Computed values

At the r2SCAN level, a Ga atom (bonded to 5 O; to 4 O without the defect; 3.60 Å from the defect) at interstitial H (charge -1; as a hydroxyl; nearest metals Zn at 2.4 Å, Zn at 2.5 Å, In at 2.6 Å, Zn at 3.0 Å and Ga at 3.4 Å) in a-InGaZnO4 (remark: such values missed their lab check; a learned potential made the glass; metals trap two of the electrons, and in HSE06 such forms are almost never as stable as charge +1; the sign means little, as η is near 1) shows a quadrupole coupling C_Q of ⁷¹Ga of -11.3 MHz and a field-gradient asymmetry η of 1.